| crystal | space group | system | theory | work function [eV] |
|---|---|---|---|---|
| Co2Ir3 | R-3m | (0001) surface, ending in Ir over Co, Ir and Co | r2SCAN | 5.40 |
| Gd$_2$V$_2$O$_7$ | Fd$\bar{3}$m, No. 227 | (331) slab, outermost layer O, subsurface O and Gd$_3$VO$_4$ | r2SCAN | 4.02 |
| Ca2MnNbO6 | P21/c | (001) surface, ending in 2 O over MnNb | r2SCAN | 4.26 |
| Bi3PdO7 | C2221 | (110) surface, ending in 2 O over O | r2SCAN | 4.73 |
| Ti$_3$Se$_4$ | P6$_3$/m, No. 176 | (11$\bar{2}$0) slab, outermost layer a half-occupied layer of Se, subsurface Ti | r2SCAN | 4.59 |
| Ba3Ga3Si | Imm2 | (011) surface, ending in Ba over Ga and Si | r2SCAN | 2.42 |
| Sc2Rh5GaB2 | P4/mbm | (210) surface, ending in Rh2B2 over Rh | r2SCAN | 4.76 |
| Sc$_3$CoIn$_2$ | P4/mmm, No. 123 | (101) slab, outermost layer Sc, subsurface In | r2SCAN | 3.36 |
| Y5Hf3N8 | R-3m | (01-12) surface, ending in 2 N over Y3Hf | r2SCAN | 1.47 |
| AgMn$_3$Cr$_8$S$_{16}$ | R3m, No. 160 | (10$\bar{1}$1) slab, outermost layer Cr (out of 3 Cr), subsurface 2 S | r2SCAN | 4.55 |
| Ti$_6$GaN | R$\bar{3}$, No. 148 | (3$\bar{2}$$\bar{1}$2) slab, outermost layer 2 Ti, subsurface Ti$_2$GaN | r2SCAN | 3.66 |
| ErFe2Si2 (erbium iron silicide) | I4/mmm, no. 139 | (101) slab, terminated by Er over Fe | r2SCAN | 2.62 |
| CmPt$_2$ | Fd$\bar{3}$m, No. 227 | (111) slab, outermost layer 3 Pt, subsurface Cm | r2SCAN | 4.92 |
| Ti$_3$CrC$_2$As$_2$ | P3m1, No. 156 | (0001) slab, outermost layer a half-occupied layer of As, subsurface Cr | r2SCAN | 5.44 |
| 413 MAX phase AlTi$_4$N$_3$ | - | (10$\bar{1}$0) slab, outermost layer a half-occupied layer of Ti$_4$N$_2$, subsurface AlTi$_2$N$_2$ | r2SCAN | 3.89 |
| Fe$_6$GaSi | P4/mmm, No. 123 | (001) slab, outermost layer FeGa, subsurface 2 Fe | r2SCAN | 3.81 |
| Ba$_8$PtAu$_2$ | C2/m, No. 12 | (110) slab, outermost layer Ba, subsurface Ba and Au | r2SCAN | 2.25 |
| NiCu$_3$ | Pmmm, No. 47 | (010) slab, outermost layer NiCu, subsurface 2 Cu | r2SCAN | 4.82 |
| SrMg$_9$Al$_2$ | I4$_1$/amd, No. 141 | (101) slab, outermost layer Sr, subsurface 2 Mg | r2SCAN | 3.22 |
| SrSnP | P4/nmm | (100) surface, ending in SrSnP over SrSnP | r2SCAN+rVV10 | 3.56 |
| Y$_3$Au | Pnma, No. 62 | (100) slab, outermost layer 2 Y, subsurface Au | r2SCAN | 2.86 |
| W$_2$NiP$_3$ | C2/m, No. 12 | (001) slab, outermost layer P, subsurface P and W | r2SCAN | 5.07 |
| Remeika phase La$_3$Ru$_4$Sn$_{13}$ | - | (100) slab, outermost layer 2 Sn, subsurface 2 Sn and LaRu$_4$ | r2SCAN | 4.26 |
| Pd2PbBi | Cm | (110) surface, ending in Pd over Bi | r2SCAN | 4.28 |
| Mg$_3$TaRh$_4$ | Pmmm, No. 47 | (011) slab, outermost layer MgRh, subsurface MgRh and TaRh | r2SCAN | 3.65 |
| MgHfRhIn | P4mm, No. 99 | (100) slab, outermost layer a half-occupied layer of MgHf, subsurface RhIn | r2SCAN | 3.47 |
| Cu$_2$CdSnTe$_2$S$_2$ | Fmm2, No. 42 | (111) slab, outermost layer a half-occupied layer of S, subsurface Cu | r2SCAN+rVV10 | 5.53 |
| 6H-BaRuO3 | P63/mmc | (10-11) surface, ending in Ru over BaO | r2SCAN | 3.12 |
| Zr$_3$Al$_3$C$_5$ | P6$_3$/mmc, No. 194 | (10$\bar{1}$0) slab, outermost layer 2 C (out of Zr$_2$Al$_2$C$_3$), subsurface Zr$_2$Al$_2$C (out of Zr$_2$Al$_2$C$_3$) and Zr$_2$Al$_2$C$_4$ | r2SCAN | 4.09 |
| Pt$_2$Al$_3$ | P$\bar{3}$m1, No. 164 | (10$\bar{1}$0) slab, outermost layer Al, subsurface PtAl | r2SCAN | 3.91 |
| Ba$_3$Cu$_2$As$_4$ | C2/m, No. 12 | (100) slab, outermost layer As, subsurface Cu | r2SCAN+rVV10 | 4.16 |
| Pt$_2$Sn$_3$ | P6$_3$/mmc, No. 194 | (10$\bar{1}$1) slab, outermost layer 2 Sn, subsurface Pt | r2SCAN | 4.51 |